{"formula": "O vacancy with 2 added F atoms near the amorphous Al2O3/amorphous In3GaZn2O8 interface", "case": "within non-crystalline In3GaZn2O8, 6.7 Å from interface no. 2", "xc": "HSE06", "remark": "one site in one model; the defect moves or rebonds away from this site; a lower structure may be missing; not checked against measurements", "DFT reaction energy of passivation against F2 molecules, E_F at mid-gap in amorphous In3GaZn2O8 (negative values exothermic) [eV]": -3.47, "E_pass for passivation with 2 HF molecules and H2 evolution, negative if exothermic, E_F = midgap of amorphous In3GaZn2O8 [eV]": 2.34}
{"formula": "an O vacancy with added F near the interface of amorphous HfO2 on amorphous In3GaZn2O8", "case": "1.2 Å into the amorphous In3GaZn2O8 from interface 1", "xc": "HSE06", "remark": "one site in one model; the defect moves or rebonds away from this site; a lower structure may be missing; not checked against measurements", "DFT reaction energy of passivation against F2 molecules, E_F at mid-gap in amorphous In3GaZn2O8 (negative values exothermic) [eV]": -2.87, "reaction energy of passivation by HF with release of 1/2 H2, Fermi level at midgap of amorphous In3GaZn2O8 (negative = exothermic) [eV]": 0.04}